Cl on O's site in amorphous In-Zn oxide (In:Zn = 2:1), mean over sites / r2SCAN + transition-state theory (remark: a learned potential made the glass; not checked against measurements; only 4 of 8 sites gave a value; a lower hop is often missed; one hop doesn't show how mobile it is) / log10 Γ for the lowest-barrier hop of Cl to another site, Γ in s⁻¹, q = +1, 100 °C -7.4 / log10 Γ for the lowest-barrier hop of Cl to another site, Γ in s⁻¹, q = +1, 250 °C -1.4 / log10 Γ for the lowest-barrier hop of Cl to another site, Γ in s⁻¹, q = +1, 400 °C 1.9
interstitial hydrogen in amorphous indium magnesium zinc oxide (In:Mg:Zn = 3:1:2), averaged across sites / DD-PBE0 + transition-state theory with r2SCAN prefactors (remark: a learned potential made the glass; not checked against measurements; in r2SCAN it would probably ionise first at some sites) / log₁₀ Γ (Γ in s⁻¹), minimum-barrier H hop between metal sites, charge -1, T = 100 °C 3.7 / log₁₀ Γ (Γ in s⁻¹), minimum-barrier H hop between metal sites, charge -1, T = 250 °C 6.5 / log₁₀ Γ (Γ in s⁻¹), minimum-barrier H hop between metal sites, charge -1, T = 400 °C 8.0
interstitial H in amorphous In-Nb oxide (In:Nb = 5:1), mean over sites / HISS + transition-state theory with r2SCAN prefactors (remark: a learned potential made the glass; not checked against measurements) / lg(k/s⁻¹) of the lowest-barrier H⁺ hop to a different O at 100 °C, charge state +1 4.3 / lg(k/s⁻¹) of the lowest-barrier H⁺ hop to a different O at 250 °C, charge state +1 6.8 / lg(k/s⁻¹) of the lowest-barrier H⁺ hop to a different O at 400 °C, charge state +1 8.1
interstitial H in amorphous In-Ga-Zn oxide (In:Ga:Zn = 10:1:1), mean over sites / HSE06 (relaxed in HSE06) + transition-state theory with r2SCAN prefactors (remark: a learned potential made the glass; not checked against measurements; in r2SCAN it would probably ionise first at some sites) / log₁₀ Γ (Γ in s⁻¹), minimum-barrier H hop between metal sites, charge -1, T = 100 °C 1.4
amorphous indium zinc oxide (In:Zn = 1:5 in atomic ratio) with interstitial hydrogen, averaged across sites / HSE06 + transition-state theory with r2SCAN prefactors (remark: a learned potential made the glass; not checked against measurements; in r2SCAN it would probably ionise first at some sites; a larger cell would probably lower r2SCAN's barrier at some sites) / log₁₀ Γ (Γ in s⁻¹), minimum-barrier H hop between metal sites, charge -1, T = 100 °C 0.3
oxygen vacancy (V_O) in amorphous indium aluminum oxide with In:Al = 2:1, averaged across sites / r2SCAN + transition-state theory (remark: a learned potential made the glass; not checked against measurements) / lg(k/s⁻¹) of lowest-barrier vacancy hopping at 100 °C in charge state +2 5.4 / lg(k/s⁻¹) of lowest-barrier vacancy hopping at 250 °C in charge state +2 7.6
an O vacancy holding two H in amorphous In-Ga-Zn oxide (In:Ga:Zn = 3:1:2), mean over sites / HSE06 (relaxed in HSE06) + transition-state theory with r2SCAN prefactors (remark: a learned potential made the glass; not checked against measurements) / log₁₀ Γ (Γ in s⁻¹), minimum-barrier H hop between metal sites, charge 0, T = 100 °C 3.7 / log₁₀ Γ (Γ in s⁻¹), minimum-barrier H hop between metal sites, charge 0, T = 250 °C 6.1 / log₁₀ Γ (Γ in s⁻¹), minimum-barrier H hop between metal sites, charge 0, T = 400 °C 7.4
fluorine substituting for oxygen in amorphous Ga2O3, averaged across sites / DD-PBE0 + transition-state theory with r2SCAN prefactors (remark: a learned potential made the glass; not checked against measurements; a lower hop is often missed; one hop doesn't show how mobile it is) / log10 Γ for the lowest-barrier hop of F to another site, Γ in s⁻¹, q = +1, 100 °C -6.4 / log10 Γ for the lowest-barrier hop of F to another site, Γ in s⁻¹, q = +1, 250 °C -0.9 / log10 Γ for the lowest-barrier hop of F to another site, Γ in s⁻¹, q = +1, 400 °C 2.1
a-In2O3:O_i, averaged across sites / DD-PBE0 + transition-state theory with r2SCAN prefactors (remark: a learned potential made the glass; not checked against measurements; it may sooner change its charge at most sites; a lower hop is often missed) / log10 ν for the lowest-barrier O–O bond handover to another pair of O, ν in s⁻¹, q = 0, at 100 °C -5.2 / log10 ν for the lowest-barrier O–O bond handover to another pair of O, ν in s⁻¹, q = 0, at 250 °C 0.0 / log10 ν for the lowest-barrier O–O bond handover to another pair of O, ν in s⁻¹, q = 0, at 400 °C 2.9
amorphous gallium zinc oxide (Ga:Zn = 2:1 in atomic ratio) with interstitial chlorine, averaged across sites / r2SCAN + transition-state theory (remark: a learned potential made the glass; not checked against measurements; a lower hop is often missed; one hop doesn't show how mobile it is) / log10 Γ for the lowest-barrier hop of Cl to another site, Γ in s⁻¹, q = -1, 100 °C -4.6 / log10 Γ for the lowest-barrier hop of Cl to another site, Γ in s⁻¹, q = -1, 250 °C 0.3 / log10 Γ for the lowest-barrier hop of Cl to another site, Γ in s⁻¹, q = -1, 400 °C 3.0
Cl_O in amorphous In-Ga-Zn-O (In:Ga:Zn = 2:2:1), averaged across sites / r2SCAN + transition-state theory (remark: a learned potential made the glass; not checked against measurements; a lower hop is often missed; one hop doesn't show how mobile it is) / log10 Γ for the lowest-barrier hop of Cl to another site, Γ in s⁻¹, q = +1, 100 °C -1.7 / log10 Γ for the lowest-barrier hop of Cl to another site, Γ in s⁻¹, q = +1, 250 °C 2.6 / log10 Γ for the lowest-barrier hop of Cl to another site, Γ in s⁻¹, q = +1, 400 °C 5.0
an interstitial H2 molecule in amorphous In-Ga-Zn oxide (In:Ga:Zn = 3:1:1), mean over sites beside voids / DD-PBE0 + transition-state theory with r2SCAN prefactors (remark: a learned potential made the glass; not checked against measurements) / log10(Γ/s⁻¹) for H2 site-to-site hopping via the lowest barrier, q = 0, T = 100 °C -1.8 / log10(Γ/s⁻¹) for H2 site-to-site hopping via the lowest barrier, q = 0, T = 250 °C 2.2 / log10(Γ/s⁻¹) for H2 site-to-site hopping via the lowest barrier, q = 0, T = 400 °C 4.4
two H trapped at one O vacancy in amorphous In–Ga–O with an In:Ga cation ratio of 1:5, averaged across sites / r2SCAN + transition-state theory (remark: a learned potential made the glass; not checked against measurements) / log10 rate constant (s⁻¹) for the lowest-barrier conversion of two metal-bound H into one metal-bound H and a hydroxyl, q = 0, T = 100 °C -0.4 / log10 rate constant (s⁻¹) for the lowest-barrier conversion of two metal-bound H into one metal-bound H and a hydroxyl, q = 0, T = 250 °C 3.4 / log10 rate constant (s⁻¹) for the lowest-barrier conversion of two metal-bound H into one metal-bound H and a hydroxyl, q = 0, T = 400 °C 5.6
O vacancy decorated with two H atoms in amorphous InGaZnO4 quenched at 270 K/ps, averaged across sites / HISS + transition-state theory with r2SCAN prefactors (remark: a learned potential made the glass; not checked against measurements; in r2SCAN it would probably ionise first at some sites) / log₁₀ Γ (Γ in s⁻¹), minimum-barrier H hop between metal sites, charge 0, T = 100 °C -0.5
interstitial H in amorphous Ga-Zn oxide (Ga:Zn = 1:1), mean over sites / HSE06 (relaxed in HSE06) + transition-state theory with r2SCAN prefactors (remark: a learned potential made the glass; not checked against measurements; in r2SCAN it would probably ionise first at some sites; a larger cell would probably lower r2SCAN's barrier at some sites) / log₁₀ Γ (Γ in s⁻¹), minimum-barrier hop from metal-bonded H to hydroxyl, charge -1, T = 250 °C 0.8
interstitial hydrogen in amorphous indium gallium tin oxide (In:Ga:Sn = 1:1:1), averaged across sites / HSE06 + transition-state theory with r2SCAN prefactors (remark: a learned potential made the glass; not checked against measurements; in r2SCAN it would probably ionise first at some sites) / log₁₀ Γ (Γ in s⁻¹), minimum-barrier H hop between metal sites, charge -1, T = 100 °C 4.2 / log₁₀ Γ (Γ in s⁻¹), minimum-barrier H hop between metal sites, charge -1, T = 250 °C 6.8 / log₁₀ Γ (Γ in s⁻¹), minimum-barrier H hop between metal sites, charge -1, T = 400 °C 8.3
interstitial hydrogen in amorphous indium gallium tin oxide (In:Ga:Sn = 4:1:1), averaged across sites / HISS + transition-state theory with r2SCAN prefactors (remark: a learned potential made the glass; not checked against measurements; in r2SCAN it would probably ionise first at most sites) / log₁₀ Γ (Γ in s⁻¹), minimum-barrier H hop between metal sites, charge -1, T = 100 °C 0.5 / log₁₀ Γ (Γ in s⁻¹), minimum-barrier H hop between metal sites, charge -1, T = 250 °C 4.2 / log₁₀ Γ (Γ in s⁻¹), minimum-barrier H hop between metal sites, charge -1, T = 400 °C 6.2
interstitial molecular O2 in amorphous gallium zinc oxide (Ga:Zn = 1:2), averaged over sites lining the voids / DD-PBE0 + transition-state theory with r2SCAN prefactors (remark: a learned potential made the glass; not checked against measurements; it may sooner change its charge at most sites; a lower hop is often missed; one hop doesn't show how mobile it is) / log10(Γ/s⁻¹) for O2 site-to-site hopping via the lowest barrier, q = 0, T = 100 °C -9.1 / log10(Γ/s⁻¹) for O2 site-to-site hopping via the lowest barrier, q = 0, T = 250 °C -3.1 / log10(Γ/s⁻¹) for O2 site-to-site hopping via the lowest barrier, q = 0, T = 400 °C 0.2
interstitial chlorine in amorphous indium gallium zinc oxide (In:Ga:Zn = 4:2:3), averaged across sites / HSE06 (relaxed in HSE06) + transition-state theory with r2SCAN prefactors (remark: a learned potential made the glass; not checked against measurements; a lower hop is often missed; one hop doesn't show how mobile it is) / log10 Γ for the lowest-barrier hop of Cl to another site, Γ in s⁻¹, q = -1, 100 °C -3.0 / log10 Γ for the lowest-barrier hop of Cl to another site, Γ in s⁻¹, q = -1, 250 °C 1.5 / log10 Γ for the lowest-barrier hop of Cl to another site, Γ in s⁻¹, q = -1, 400 °C 4.0
interstitial Cl in amorphous In-Zn oxide (In:Zn = 1:3), mean over sites / DD-PBE0 + transition-state theory with r2SCAN prefactors (remark: a learned potential made the glass; not checked against measurements; a lower hop is often missed; one hop doesn't show how mobile it is) / log10 Γ for the lowest-barrier hop of Cl to another site, Γ in s⁻¹, q = -1, 100 °C -5.0 / log10 Γ for the lowest-barrier hop of Cl to another site, Γ in s⁻¹, q = -1, 250 °C 0.0 / log10 Γ for the lowest-barrier hop of Cl to another site, Γ in s⁻¹, q = -1, 400 °C 2.8
interstitial H in amorphous In-La oxide (In:La = 5:1), mean over sites / HSE06 + transition-state theory with r2SCAN prefactors (remark: a learned potential made the glass; not checked against measurements) / log₁₀ Γ (Γ in s⁻¹), minimum-barrier H hop between metal sites, charge -1, T = 100 °C 5.2 / log₁₀ Γ (Γ in s⁻¹), minimum-barrier H hop between metal sites, charge -1, T = 250 °C 7.4 / log₁₀ Γ (Γ in s⁻¹), minimum-barrier H hop between metal sites, charge -1, T = 400 °C 8.6
an O vacancy holding one H in amorphous In-W-Zn oxide (In:W:Zn = 3:1:2), mean over sites / r2SCAN + transition-state theory (remark: a learned potential made the glass; not checked against measurements) / log₁₀ Γ (Γ in s⁻¹), minimum-barrier hop from metal-bonded H to hydroxyl, charge +1, T = 100 °C 0.5 / log₁₀ Γ (Γ in s⁻¹), minimum-barrier hop from metal-bonded H to hydroxyl, charge +1, T = 250 °C 4.0 / log₁₀ Γ (Γ in s⁻¹), minimum-barrier hop from metal-bonded H to hydroxyl, charge +1, T = 400 °C 6.1
an O vacancy holding one H in amorphous Ga-Zn oxide (Ga:Zn = 1:5), mean over sites / DD-PBE0 + transition-state theory with r2SCAN prefactors (remark: a learned potential made the glass; not checked against measurements) / log₁₀ Γ (Γ in s⁻¹), minimum-barrier hop from metal-bonded H to hydroxyl, charge +1, T = 100 °C -5.1 / log₁₀ Γ (Γ in s⁻¹), minimum-barrier hop from metal-bonded H to hydroxyl, charge +1, T = 250 °C 0.0
an O vacancy holding two H in amorphous In-Ga-Zn oxide (In:Ga:Zn = 1:1:4), mean over sites / DD-PBE0 + transition-state theory with r2SCAN prefactors (remark: a learned potential made the glass; not checked against measurements) / log10 rate constant (s⁻¹) for the lowest-barrier conversion of two metal-bound H into one metal-bound H and a hydroxyl, q = 0, T = 100 °C -6.6 / log10 rate constant (s⁻¹) for the lowest-barrier conversion of two metal-bound H into one metal-bound H and a hydroxyl, q = 0, T = 250 °C -1.1 / log10 rate constant (s⁻¹) for the lowest-barrier conversion of two metal-bound H into one metal-bound H and a hydroxyl, q = 0, T = 400 °C 2.1